DFT results

- α-Ta2C in P-3m1: GGA-PBE density of states within about 0.2 eV of the Fermi level 0.235 states/eV per atom, mean Fermi velocity 4.456 10⁵ m/s
- Ni₂Ir₂SiGe₃ in Pm, at 8 gigapascals: TPSS (remark: doubtful: the k-mesh, or the interpolation on it, may be too coarse) density of states within about 0.2 eV of the Fermi level 0.332 states/eV per atom
- A15 triniobium aluminide: AM05 density of states within about 0.2 eV of the Fermi level 1.470 states/eV per atom
- TiHfN₂ in Pmmn, under biaxial strain of -1.5% in the (001) plane: GGA-PBE density of states within about 0.2 eV of the Fermi level 0.360 states/eV per atom, energy relative to the unstrained cell 8.764 meV/atom, mean in-plane stress, positive in tension -8.833 GPa